Simulation summary

dried amorphous SiO2, with strained, exposed Si and 1.4 free OH per nm², band of the bend of OH bonded to Si (one mode per cell) at the reacting site before the step O-H* + HfCl4 → O-HfCl3* + HCl, 1.5 nm² cell | DFT (PBEsol) (remark: such values missed their lab check in r2SCAN+rVV10; one small patch, and a learned potential made the glass) | wave number (harmonic): 832 1/cm